First-principles data

- amorphous InGaZnO4 of low density (5.53 g/cm³), In atom (bonded to 4 O; to 5 O without the defect; 3.69 Å from the defect) at interstitial H (charge +1; as a hydroxyl; nearest metals Zn at 2.4 Å, In at 2.6 Å, In at 2.7 Å, Ga at 2.9 Å and In at 3.4 Å): LAK on r2SCAN geometries (remark: such values missed their lab check, which had only other elements; a learned potential made the glass; includes a lasting rearrangement of the glass; the sign means little, as η is near 1) ¹¹⁵In C_Q 237 MHz